Simulation summary

formula; symmetry; functional; lowest optical phonon at the zone centre (negative if imaginary) [cm⁻¹]
La2CdZnP2O2; P-4m2; BEEF-vdW; 59.65